With DFT (PBEsol), we obtain for Fe2PtCoNi4 (space group P4/mmm) a volume of 11.3 Å³/atom.

Calculations on Nb$_{4}$Al$_{3}$ (space group I4/mmm, tetragonal) ((001)-plane biaxial strain: -3%) with DFT (PBEsol) yield a volume of 16.5 Å³/atom.